Calculated properties

* platinum nickel silicide (PtNiSi2) in P4mm, #99, (110) surface plane, 9.2 Å film: DFT (PBEsol) (remark: doubtful: the cells may differ in a second way, such as a distortion that only some of them made, so their differences needn't come from the stated change) surface energy per unit area 0.93 J m⁻²
* platinum nickel germanide (PtNiGe2) in P21/c, #14, (010) surface plane, 11.9 Å film: r2SCAN meta-GGA (remark: doubtful: it includes the strain energy of another functional's geometry) surface energy per unit area 1.09 J m⁻²
* ordered CdS0.2Te0.8 (11-20) in R3m, #160, 6.9 Å film: DFT (PBE) surface energy per unit area 0.21 J m⁻²
* C40 VSi2 (0001), 10.6 Å film: DFT (PBEsol) surface energy per unit area 2.39 J m⁻²
* WMoGeSi3 (010) in Amm2, #38, 4.6 Å film: vdW-DF-cx (remark: doubtful: it includes the strain energy of another functional's geometry) surface energy per unit area 2.40 J m⁻²
* 2H-CuAlO2 (11-20), 7.1 Å film: rigid-ion Morse (force field) surface energy per unit area 1.49 J m⁻²
* Pd-Cu compound PdCu5 in C2/m, #12, (100) surface plane, 19.0 Å film: MEAM (force field) surface energy per unit area 1.02 J m⁻²
* titanium tungsten chromium carbide (TiWCr2C2) in P4mm, #99, (110) surface plane, 4.3 Å film: MACE-MPA-0 (machine-learned potential) surface energy per unit area 2.29 J m⁻²
* ordered Sc0.6Al0.4N (100) in C2/m, #12, 8.8 Å film: SevenNet-0 (machine-learned potential) surface energy per unit area 2.34 J m⁻²
* zirconium nitride (ZrN) in P63/mmc, #194, (10-10) surface plane, 8.2 Å film: DFT (PBE) (remark: doubtful: it includes the strain energy of another functional's geometry) surface energy per unit area 2.27 J m⁻²
* Sr-Pt-Cd compound Sr2Pt2Cd in Immm, #71, (100) surface plane, 6.8 Å film: DFT (PBE) surface energy per unit area 0.74 J m⁻²
* Ti3CN2 in P-3m1, (10-10) surface, 7.9 Å film: PET-MAD-S 1.6 (machine-learned potential) surface energy per unit area 3.45 J m⁻²
* InGa4P3As2 in Cm, (010) surface, 4.0 Å film: DFT-LDA (remark: doubtful: it includes the strain energy of another functional's geometry) surface energy per unit area 0.69 J m⁻²
* rutile ZnF2 (110) in P42/mnm, #136, 10.2 Å film: DFT (PBE) surface energy per unit area 0.40 J m⁻²
* Au-Cu-Sn compound Au3CuSn4 in C2/m, #12, (100) surface plane, 11.0 Å film: DFT (PBE) surface energy per unit area 0.77 J m⁻²
* IrNiGe2 in Pmn21, (100) surface, 7.2 Å film: DFT (PBE) (remark: doubtful: it includes the strain energy of another functional's geometry) surface energy per unit area 1.57 J m⁻²
* K2S in Fm-3m, (111) surface, 8.6 Å film: r2SCAN meta-GGA surface energy per unit area 0.20 J m⁻²
* vanadium tungsten silicide (VWSi4) in Cmmm, #65, (010) surface plane, 11.7 Å film: r2SCAN meta-GGA surface energy per unit area 2.44 J m⁻²
* CoCu in P-6m2, (11-20) surface, 7.4 Å film: DFT (PBE) (remark: doubtful: it includes the strain energy of another functional's geometry) surface energy per unit area 2.42 J m⁻²
* HgCdSeTe (11-20) in R3m, #160, 9.1 Å film: DFT (PBEsol) (remark: doubtful: it includes the strain energy of another functional's geometry) surface energy per unit area 0.22 J m⁻²
* MoP in P-6m2, (11-20) surface, 4.8 Å film: DFT-LDA (remark: doubtful: it includes the strain energy of another functional's geometry) surface energy per unit area 2.61 J m⁻²
* hafnium zirconium nitride (HfZr2N3) in P-3m1, #164, (10-10) surface plane, 8.3 Å film: DFT (PBEsol) surface energy per unit area 2.83 J m⁻²
* Sr2H3I (11-20) in P-3m1, #164, 10.6 Å film: DFT (PBE) surface energy per unit area 0.38 J m⁻²
* GaAl2P3 in I-4m2, (100) surface, 5.8 Å film: PET-OMAD-S (machine-learned potential) surface energy per unit area 1.02 J m⁻²